[r²SCAN+rVV10] MgZn6O7 (space group Imm2), neutral Zn vacancy (site 2 of 3), 28-atom cell, from the pure elements: defect formation energy = 6.2 eV
[optB88-vdW] tetragonal Ba8Bi5Te (space group I-4), neutral Te_Bi defect (site 2 of 2), 28-atom cell, from the pure elements (remark: doubtful: it includes the strain energy of another functional's geometry): defect formation energy = -1.9 eV
[rev-vdW-DF2] BaCu2GeS3Se (space group P1), neutral Se vacancy, 32-atom cell, from the pure elements (remark: doubtful: it includes the strain energy of another functional's geometry): defect formation energy = 1.3 eV
[r²SCAN] cubic Cs2KCrBr6 (space group Fm-3m), neutral v_Br defect, 30-atom cell, from the pure elements: defect formation energy = 2.1 eV
[GGA-PBEsol] tetragonal Ca4Sb2S (space group I-42d), neutral Ca_i defect, 28-atom cell, from the pure elements: defect formation energy = 2.9 eV
[PET-OMAD-S (machine-learned potential)] monoclinic InAuAs2 (space group C2/m), neutral In_As defect, 36-atom cell, from the pure elements: defect formation energy = 0.5 eV
[GGA-PBEsol] tetragonal Cs2Sr2AsSb (space group P4mm), neutral Sr_Cs defect (14-fold site), 24-atom cell, from the pure elements: defect formation energy = 0.8 eV
[r²SCAN+D3(BJ)-ATM] monoclinic Ba3WO5Cl2 (space group P21/m), neutral v_W defect, 44-atom cell, from the pure elements (remark: doubtful: it includes the strain energy of another functional's geometry): defect formation energy = 14.1 eV
[r²SCAN] tetragonal SrSc2In3 (space group P4/mmm), neutral Sc_In defect (13-fold site), 24-atom cell, from the pure elements: defect formation energy = 1.5 eV
[r²SCAN+D3(BJ)] monoclinic HfZrSe3Te (space group C2/m), neutral Zr_Hf defect, 36-atom cell, from the pure elements: defect formation energy = -0.1 eV
[r²SCAN] triclinic MgZn7S7Te (space group P1), neutral Mg_Zn defect (site 2 of 7), 32-atom cell, from the pure elements: defect formation energy = -1.2 eV
[r²SCAN+rVV10] filled beta-manganese Mo3Co2N, neutral v_N defect, 24-atom cell, from the pure elements: defect formation energy = 2.2 eV
[r²SCAN+rVV10] TaMnCo2 (space group Fm-3m), neutral Co vacancy, 32-atom cell, from the pure elements: defect formation energy = 2.3 eV
[GGA-PBEsol] tetragonal Sc2CoSi2 (space group P4/mbm), neutral v_Sc defect, 30-atom cell, from the pure elements: defect formation energy = 3.5 eV
[r²SCAN] Pt2GeSi2 (space group P-1), neutral Si vacancy (5-fold site), 30-atom cell, from the pure elements: defect formation energy = 1.9 eV
[MACE-MPA-0 (machine-learned potential)] triclinic Hf3ZrO (space group P1), neutral v_Zr defect (12-fold site), 30-atom cell, from the pure elements: defect formation energy = 3.0 eV
[r²SCAN+rVV10] CdI3 (space group C2), neutral I vacancy (site 1 of 4), 32-atom cell, Cd-rich (remark: doubtful: it includes the strain energy of another functional's geometry): defect formation energy = 1.4 eV
[PET-OMat-S (machine-learned potential)] trigonal Mg2CdZn5O8 (space group P3m1), neutral Cd_Zn defect (site 3 of 5), 64-atom cell, from the pure elements: defect formation energy = 1.1 eV
[MACE-MPA-0 (machine-learned potential)] monoclinic CoNi4Si10 (space group C2/m), neutral Co_Si defect (site 1 of 5), 45-atom cell, from the pure elements: defect formation energy = -0.5 eV
[LDA] tetragonal Y2SiS (space group I41/amd), neutral S_i defect, 32-atom cell, from the pure elements (remark: doubtful: it includes the strain energy of another functional's geometry): defect formation energy = -0.6 eV
[PET-OMAD-S+D3(BJ) (machine-learned potential)] monoclinic TaNb7As3P5 (space group C2), neutral v_Nb defect (site 1 of 4), 32-atom cell, from the pure elements: defect formation energy = 3.9 eV
[BEEF-vdW] tetragonal NaPoSe2 (space group I41/amd), neutral Se_Na defect, 32-atom cell, from the pure elements (remark: doubtful: it includes the strain energy of another functional's geometry): defect formation energy = 3.5 eV
[r²SCAN] triclinic Zr3Ta2WC6 (space group P1), neutral v_Zr defect (site 2 of 3), 36-atom cell, from the pure elements (remark: doubtful: it includes the strain energy of another functional's geometry): defect formation energy = 5.6 eV
[SevenNet-l3i5 (machine-learned potential)] cubic CuGa5O8 (space group F-43m), neutral v_O defect (next to 1 Cu and 3 Ga), 28-atom cell, from the pure elements: defect formation energy = 3.9 eV